DFT results

Crystal  System  Functional  Remark  Result
Cu(111) (clean surface)  reaction Ru(EtCp)2 → Ru(EtCp)* + EtCp* (Ru(EtCp)2 = bis(ethylcyclopentadienyl)ruthenium) at a full inhibitor layer of 1,2,4-triazole (bound by triazole → C2H2N3* + ½ H2; 5.4 per nm²), 1.48 nm² cell, gas at 10 Pa  transition-state theory on optB88-vdW//r²SCAN+rVV10  not checked against measurements; a lower path may exist; from a constrained structure, not a true saddle; the final products' energy is unknown; the inhibitors move aside, over an unknown barrier; with estimated vibrations  log10 of the site-normalised net rate (s⁻¹) at 150 °C, parallel reactions not considered -58.0; log10 of the site-normalised net rate (s⁻¹) at 250 °C, parallel reactions not considered -47.0; log10 of the site-normalised net rate (s⁻¹) at 350 °C, parallel reactions not considered -39.5
Ru(0001) (clean surface)  reaction Ru(tmm)(CO)3 → Ru(tmm)(CO)2* + CO* (Ru(tmm)(CO)3 = tricarbonyl(trimethylenemethane)ruthenium) at a full inhibitor layer of (3-aminopropyl)triethoxysilane (bound by APTES → SiC9H22NO3* + ½ H2; 1.3 per nm²), 1.57 nm² cell, gas at 10 Pa  transition-state theory on optB88-vdW//r²SCAN+rVV10  not checked against measurements; from a constrained structure, not a true saddle; the inhibitors move aside, over an unknown barrier; the rate leaves out the wait in a deeper state, so may be far too fast; the top may be a constrained point on the way into the layer; with estimated vibrations  log10 of the site-normalised net rate (s⁻¹) at 150 °C, parallel reactions not considered 0.1; log10 of the site-normalised net rate (s⁻¹) at 250 °C, parallel reactions not considered -0.3; log10 of the site-normalised net rate (s⁻¹) at 350 °C, parallel reactions not considered -0.4
aminated m-HfO2(001) with 3.8 bridging NH2/nm² and 3.8 bridging OH/nm²  reaction Ru(tmm)(CO)3 → Ru(tmm)(CO)2* + CO (Ru(tmm)(CO)3 = tricarbonyl(trimethylenemethane)ruthenium), 1.06 nm² cell, gas at 10 Pa  transition-state theory on r²SCAN+rVV10  this method missed its lab check on sticking probabilities; a lower path may exist; a lower, reacted state exists; the slab has a lower form  log10 of the site-normalised net rate (s⁻¹) at 150 °C, parallel reactions not considered -12.1; log10 of the site-normalised net rate (s⁻¹) at 250 °C, parallel reactions not considered -9.8; log10 of the site-normalised net rate (s⁻¹) at 350 °C, parallel reactions not considered -8.1; log10 of the site-normalised net rate (s⁻¹) at 450 °C, parallel reactions not considered -6.9
clean TiN(100)  H2 adsorbed on a full inhibitor layer of pivalic acid (bound by tBuCOOH → C5H9O2* + ½ H2; 3.9 per nm²), 1.78 nm² cell  optB88-vdW//r²SCAN+rVV10  r2SCAN+rVV10 missed its lab check on layers' densities and losses; the reference surface relaxed to a lower form  E_ads of the molecule (negative = bound) -0.20 eV
a-SiO2 slab with 4.1 surface OH per nm²  reaction [C6H5O]* + Ru(EtCp)2 → EtCp* + [C6H5O]Ru(EtCp) (Ru(EtCp)2 = bis(ethylcyclopentadienyl)ruthenium) at a full inhibitor layer of phenol (bound by phenol + OH* → C6H5O* + H2O; 4.1 per nm²), 1.45 nm² cell  HSE06-D3(BJ)//r²SCAN+rVV10  not checked against measurements; from a constrained structure, not a true saddle; one patch of a glass that a learned potential made; the slab has a lower form  E_TS − E(separated reactants) 5.10 eV; activation barrier relative to the adsorbed state 6.05 eV
W(110) (clean surface)  reaction MoO2(acac)2 → MoO(acac)2* + O* (MoO2(acac)2 = bis(acetylacetonato)dioxomolybdenum) at a full inhibitor layer of acetic acid (bound by AcOH → C2H3O2* + ½ H2; 7.4 per nm²), 1.48 nm² cell, gas at 10 Pa  transition-state theory on optB88-vdW//r²SCAN+rVV10  not checked against measurements; from a constrained structure, not a true saddle; the inhibitors move aside, over an unknown barrier; with estimated vibrations  log10 of the surface reaction rate constant relative to the adsorbed state, k in s⁻¹, T = 250 °C -35.5
Cl-terminated Si0.5Ge0.5(100)-(2×1) (one Cl per dimer atom)  reaction PH2(tBu) → PH(tBu)* + H* (PH2(tBu) = (tert-butyl)phosphine), 1.22 nm² cell, gas at 10 Pa  transition-state theory on rev-vdW-DF2//r²SCAN+rVV10  this method missed its lab check on sticking probabilities; a lower, reacted state exists; one random arrangement of the alloy; with estimated vibrations  log10 of the surface reaction rate constant relative to the adsorbed state, k in s⁻¹, T = 250 °C 3.6